Calculated properties

formula & symmetry & system & theory & remark & result \\
\hline
MnSrCs$_2$Br$_6$(10$\bar{1}$0) slab & No. 164 & 6.7-Å-thick slab & SOGGA & - & ionization potential (IP) 4.81 eV \\
HgAgRbTe$_2$(100) slab & No. 12 & 20.6-Å-thick slab & HSE06 & - & electron affinity 3.27 eV \\
metallic rhodium & - & (001) surface slab, about 9 Å thick, with ruthenium in place of the outermost rhodium & PBEsol & - & mean nearest-neighbour (NN) spacing 2.611 Å; height difference Δz between the highest and lowest atoms 7.429 Å; distance from a substituent to the closest unsubstituted atom of the slab 2.594 Å \\
Ta$_2$LaBa$_3$O$_9$ & No. 164 & Nb replacing Ta (Nb$_{Ta}$), site fraction 1/6 & r²SCAN & - & DOS near E$_F$ (about ±0.4 eV) 0.214 states/eV per atom \\
IrCa$_2$Sr & No. 63 & - & r²SCAN & - & V/N 31.2 Å3/atom \\
NbZnF$_6$ & No. 149 & - & PBEsol & - & DOS near E$_F$ (about ±0.2 eV) 1.523 states/eV per atom; Hill shear modulus 22.51 GPa; Hill-averaged Young's modulus 58.36 GPa; single-crystal elastic constant C11 61.49 GPa; single-crystal elastic constant C12 31.52 GPa; single-crystal elastic constant C13 39.56 GPa \\
SrMg2Rh & Cmcm & Li substituting for Mg, 1 in 16 & r2SCAN+SOC & doubtful: it includes the strain energy of another functional's geometry & ΔE$_{sub}$ 0.40 eV \\
VNb$_5$(100) slab & No. 12 & 9.7-Å-thick slab & r2SCAN+SOC & - & work function 3.69 eV \\
IrFe$_3$Sc$_2$ & No. 166 & neutral Sc vacancy defect (Vac$_{Sc}$), 24 atoms per supercell & HISS & - & DOS near E$_F$ (about ±0.4 eV) 0.366 states/eV per atom; spin polarisation in the vicinity of the Fermi level -28.25 %; net spin magnetisation per cell 29.78 μB; maximum site-projected spin moment 3.185 μB \\
BeZn3Se4 & R3m & Sb substituting for Se (site 4 of 4), 1 in 16 & r2SCAN+D3(BJ) & - & ΔE$_{sub}$ 2.93 eV \\
CsK2AsO4 & I-42m & - & PBEsol & without LO-TO splitting & top zone-centre optical mode 763 cm⁻¹ \\
ZnHg$_2$Cd$_2$Te$_5$(100) slab & No. 119 & 9.1-Å-thick slab & PBEsol & - & calculated energy band gap 0.92 eV \\
Ga$_2$Te$_4$S & No. 12 & - & r2SCAN+D3(BJ) & - & CBM effective mass 0.34 m0 \\
CaNiO3 & R-3c & (11-20) surface, 8.0 Å film & PBEsol & - & calculated energy band gap 0.00 eV \\
alpha-tungsten diphosphide & - & Bi replacing W (Bi$_{W}$), site fraction 1/12 & WC & - & DOS near E$_F$ (about ±0.4 eV) 0.359 states/eV per atom \\
HfAu(001) slab & No. 129 & 6.3-Å-thick slab & LDA & - & work function 3.64 eV \\
Ga$_3$Ni$_4$Mg(10$\bar{1}$0) slab & No. 166 & 5.9-Å-thick slab & HISS & doubtful: it includes the strain energy of another functional's geometry & surface formation energy 1.73 J/m^2 \\
AuAl & P63/mcm & - & EAM (force field) & - & V/N 19.5 Å3/atom \\
manganese(II) selenide & No. 38 & As replacing Se (As$_{Se}$) (5-fold site), site fraction 1/12 & r²SCAN & - & ΔE$_{sub}$ 1.73 eV \\
plutonium tribromide & No. 63 & - & LDA (VWN) & doubtful & DOS near E$_F$ (about ±0.2 eV) 2.833 states/eV per atom; spin polarisation in the vicinity of the Fermi level 100 % \\
In2GaTe3 & C2/m & - & SCAN & - & DOS near E$_F$ (about ±0.4 eV) 0.401 states/eV per atom \\
Ni2AuIn2 & P3m1 & Cu substituting for Ni (next to 6 Au, 2 In and 3 Ni), 1 in 12 & HSE06 & - & DOS near E$_F$ (about ±0.4 eV) 0.373 states/eV per atom \\
ZnSc$_2$O$_4$ & No. 160 & N replacing O (N$_{O}$) (site 2 of 4), site fraction 1/16 & r²SCAN & - & cell parameter a 6.232 Å; length of lattice vector c 14.88 Å; average distance from the dopant site to its 4 nearest neighbors 2.114 Å; volume change per atom 0.589 % \\
ordered In$_{0.5}$Al$_{0.5}$As & No. 38 & - & WC & - & DOS near E$_F$ (about ±0.4 eV) 0.342 states/eV per atom \\